In2Ga5As7 [Cm], Cm configuration, 48% heteroatomic pairs | DFT (PBE) | ΔHf -0.31 eV per atom